## hexagonal Sc3In [P63/mmc], (0001) slab, outermost layer Sc3In, subsurface Sc3In
r2SCAN results
outward displacement of the outermost Sc atoms relative to the slab centre: -0.04 angstrom
outward displacement of the outermost In atoms relative to the slab centre: -0.06 angstrom

## MnPd2 [Pnma], (100) slab, outermost layer MnPd, subsurface Pd
r2SCAN results
outward displacement of the outermost Pd atoms relative to the slab centre: -0.13 angstrom
outward displacement of the outermost Mn atoms relative to the slab centre: -0.15 angstrom

## SbN2F5 [Immm], (001) slab, outermost layer 2 F, subsurface SbN2F
r2SCAN+rVV10 results
outward displacement of the outermost F atoms relative to the slab centre: 0.01 angstrom

## C2H5KN3O3PS2 [P-1], (001) surface, ending in H over HS
r2SCAN+rVV10 results
outward displacement of the outermost H atoms relative to the slab centre: 0.00 angstrom

## Pb2Ti4O9F2 [C2/m], (010) slab, outermost layer Pb2Ti4O9F2, subsurface Pb2Ti4O9F2
r2SCAN results
outward displacement of the outermost Ti atoms relative to the slab centre: -0.14 angstrom
outward displacement of the outermost F atoms relative to the slab centre: 0.15 angstrom
outward displacement of the outermost Pb atoms relative to the slab centre: -0.10 angstrom

## Cu2O [Fd-3m], (111) slab, outermost layer a half-occupied layer of Cu, subsurface O
r2SCAN results
outward displacement of the outermost Cu atoms relative to the slab centre: -1.28 angstrom

## Ti2S3 [C2/m], (010) slab, outermost layer TiS2, subsurface Ti2S2
r2SCAN results
outward displacement of the outermost S atoms relative to the slab centre: 0.08 angstrom
outward displacement of the outermost Ti atoms relative to the slab centre: -0.53 angstrom

## Ti8GaC4 [I4/m], (001) slab, outermost layer Ti8GaC4, subsurface Ti8GaC4
r2SCAN results
outward displacement of the outermost C atoms relative to the slab centre: -0.04 angstrom
outward displacement of the outermost Ga atoms relative to the slab centre: -0.45 angstrom